{"formula": "wurtzite AlN", "sg": "P63mc", "case": "Hf on Al's site next to Hf on Al's site, charge +1, spin 1/2, about Cs symmetry, nucleus: N with 2 Al at 1.85 to 1.87 Å and 2 Hf at 2.05 Å, 2.05 Å from the atom with the most spin", "xc": "r2SCAN on HSE06 geometries", "C_Q(¹⁴N) [MHz]": 0.89, "Voronoi spin population of the atom [electrons]": 0.068}